First-principles data

α-Al2O3 [R-3c], Re on Al's site, charge +2, spin 1, about C1 symmetry, nucleus: Al with 6 O at 1.81 to 2.05 Å, 2.9 Å from the atom with the most spin by PBEsol on HSE06 geometries (remark: the isotropic part lacks core polarization) -> isotropic ²⁷Al hyperfine coupling a 11.1 MHz, axial ²⁷Al hyperfine coupling b (A∥ = a + 2b) 1.00 MHz
wurtzite AlN [P63mc], Ca on Al's site next to Ge on Al's site, charge -1, spin 1/2, about C1 symmetry, nucleus: Al with 4 N at 1.81 to 1.92 Å, 3.28 Å from the atom with the most spin by HSE06 hybrid DFT (remark: this charge is never the stable one; the isotropic part lacks core polarization) -> isotropic ²⁷Al hyperfine coupling a 15.5 MHz, axial ²⁷Al hyperfine coupling b (A∥ = a + 2b) 1.62 MHz